* InAlPSb (space group Cm): PBE0 (remark: doubtful: it includes the strain energy of another functional's geometry) mixing enthalpy with respect to Cm In2PSb and Cm Al2PSb 12.19 meV atom⁻¹